When tetragonal SnPd₅Y (space group P4/mmm) is calculated with r²SCAN, the ρλ figure of merit along the worst transport axis is 26.7 ×10⁻¹⁶ Ω m².

We ran r²SCAN on RbNaBiF6 (space group P-31c) and found that its magnitude of the Na quadrupole coupling constant is 0.907 MHz, its highest ν_NQR(Na) is 0.453 MHz, its main component V_zz of the EFG tensor at Bi is 6.26 ×10²¹ V/m², its η_Q(Bi) is 0.00, its magnitude of the Bi quadrupole coupling constant is 63.9 MHz and its highest ν_NQR(Bi) is 10.7 MHz.